Computed values

Calculations on the point defect $\mathrm{V_{N}}$[0] in Fe$_7$GaN$_2$ [Fm$\bar{3}$m, No. 225] (40-atom cell) with HSE06 (remark: doubtful) yield a net spin moment of the cell of 78.27 μB. Calculations on the point defect $\mathrm{Al_{Fe}}$ in FeGa$_5$ [I4/mcm, No. 140] (1 in 8) with r²SCAN (remark: doubtful) yield a net spin moment of the cell of 10.63 μB. Calculations on the point defect $\mathrm{V_{N}}$[0] in CdHgC$_4$N$_4$S$_4$ [P1, No. 1] (28-atom cell) with PBEsol (remark: doubtful: it relaxed to a cell whose proportions differ from the given one's by over 8%) yield a net spin moment of the cell of 1 μB and a largest spin moment on one atom of 0.240 μB. Calculations on the point defect $\mathrm{Cd_{Ni}}$ in trirutile NiTa$_2$O$_6$ (1 in 4) with PBEsol yield a net spin moment of the cell of 6 μB and a largest spin moment on one atom of 1.568 μB. With LDA, we obtain for Cr substituting for V in CaV2O6 [C2/m] (25% Cr) a net spin moment of the cell of 1 μB and a largest spin moment on one atom of 0.874 μB. With r2SCAN+rVV10, we obtain for the point defect $\mathrm{As_{Ge}}$ (site 1 of 2) in Mn$_3$Fe$_3$Ge$_2$ [P$\bar{6}$m2, No. 187] (1 in 6) (remark: doubtful) a net spin moment of the cell of 54.93 μB. Calculations on the point defect $\mathrm{C_{Cl}}$[0] in RbNiC$_2$N$_2$Cl [I4/mmm, No. 139] (28-atom cell) with r2SCAN+rVV10 yield a net spin moment of the cell of 3 μB and a largest spin moment on one atom of 1.633 μB. Calculations on the point defect $\mathrm{Se_{Cl}}$ in KAgRuCl$_6$ [P312, No. 149] (16.7% Se) with PBEsol yield a net spin moment of the cell of 1 μB and a largest spin moment on one atom of 0.492 μB. Calculations on the point defect $\mathrm{Ag_{Pb}}$ (3-fold site) in red lead (Pb$_3$O$_4$) (1 in 12) with N12 yield a net spin moment of the cell of 1 μB and a largest spin moment on one atom of 0.341 μB. With r2SCAN+rVV10, we obtain for the point defect $\mathrm{Ga_{Nb}}$ (3-fold site) in hexagonal perovskite Ba$_5$Nb$_4$O$_{15}$ (1 in 4) a net spin moment of the cell of 2 μB and a largest spin moment on one atom of 0.555 μB. With LDA, we obtain for the point defect $\mathrm{Pt_{Al}}$ in delafossite CuAlO$_2$ [R$\bar{3}$m, No. 166] (1 in 16) a net spin moment of the cell of 1 μB and a largest spin moment on one atom of 0.462 μB. With PBEsol+U, we obtain for Y substituting for Sn in ilmenite-type ZnSnO3 [R-3] (1 in 8) a net spin moment of the cell of 0.998 μB and a largest spin moment on one atom of 0.083 μB. With r²SCAN, we obtain for the point defect $\mathrm{Cu_{Sc}}$ (site 2 of 2) in Sc$_2$S$_3$ [Fddd, No. 70] (1 in 16) (remark: doubtful: the moment doesn't fit the electron count, so bands are partly filled on this k-mesh) a net spin moment of the cell of 1.5 μB and a largest spin moment on one atom of 0.499 μB. Calculations on the point defect $\mathrm{V_{Al}}$[0] in AlAs (54-atom cell) with HSEsol (remark: doubtful) yield a net spin moment of the cell of 3 μB. With r²SCAN, we obtain for the point defect $\mathrm{Au_{Ir}}$ in IrPt$_2$Ni$_9$ [P4/mmm, No. 123] (1 in 4) (remark: doubtful) a net spin moment of the cell of 36.09 μB. With LDA, we obtain for a neutral Sr vacancy (site 2 of 2) in Sr3Al2MoO9 [P-3m1] (45-atom cell) a net spin moment of the cell of 1.998 μB and a largest spin moment on one atom of 0.277 μB. With PBEsol, we obtain for a neutral As vacancy defect (site 1 of 6) in monoclinic Al4GaInAs6 [Cm] (36 atoms per supercell) (remark: doubtful) a net spin moment of the cell of 0.443 μB and a largest spin moment on one atom of 0.051 μB. With r²SCAN, we obtain for the point defect $\mathrm{V_{Zr}}$[0] in L21 ZrFe$_2$Si (32-atom cell) (remark: doubtful: the moment doesn't fit the electron count, so bands are partly filled on this k-mesh) a net spin moment of the cell of 21.33 μB and a largest spin moment on one atom of 2.469 μB. Calculations on the point defect $\mathrm{Pt_{Mg}}$ in zinc blende MgSe (1 in 27) with TASK yield a net spin moment of the cell of 1.991 μB and a largest spin moment on one atom of 1.043 μB. Calculations on the point defect $\mathrm{Lu_{Sr}}$ in Sr$_2$IrNiO$_6$ [I4/m, No. 87] (1 in 8) with r²SCAN (remark: doubtful) yield a net spin moment of the cell of 19 μB. Calculations on the point defect $\mathrm{Ru_{Zn}}$ in B3 ZnO (1 in 16) with WC (remark: doubtful: the moment doesn't fit the electron count, so bands are partly filled on this k-mesh) yield a net spin moment of the cell of 4.406 μB and a largest spin moment on one atom of 2.924 μB. Calculations on the point defect $\mathrm{Al_{Sb}}$[0] in Ga$_2$Al$_2$P$_3$Sb [P3m1, No. 156] (32-atom cell) with LDA (remark: doubtful) yield a net spin moment of the cell of 0.000 μB. With DD-r2SCANH, we obtain for the point defect $\mathrm{Ag_{Mg}}$ in KMg$_4$Sb$_3$ [P4/mmm, No. 123] (1 in 16) (remark: doubtful) a net spin moment of the cell of 1 μB. Calculations on the point defect $\mathrm{La_{Ta}}$ in rhombohedral Ba$_2$BiTaO$_6$ (1 in 4) with PBEsol (remark: doubtful: the moment doesn't fit the electron count, so bands are partly filled on this k-mesh) yield a net spin moment of the cell of 1.407 μB and a largest spin moment on one atom of 0.132 μB.